First-principles data

According to r²SCAN, an O atom (bonded to 2 Ga and 1 Zn; 2.63 Å from the defect) at interstitial H (charge -1; as a hydroxyl; nearest metals Zn at 2.3 Å, Zn at 2.6 Å, Zn at 2.6 Å, In at 2.7 Å and Zn at 2.9 Å) in amorphous InGaZnO4 cooled from the melt at 3 K/ps (remark: not checked against measurements; a learned potential made the glass; metals trap two of the electrons, and in HSE06 such forms are almost never as stable as charge +1; includes a lasting rearrangement of the glass; without the cell's charged background, about 0.2 eV higher per unit of positive charge; with the core hole its sign may differ) has an initial-state O 1s core-level shift (CLS) from the mean O binding energy in the defect-free film of -0.01 eV and an initial-state O 1s core-level shift (CLS) from the same atom's binding energy in the pristine structure of -0.20 eV.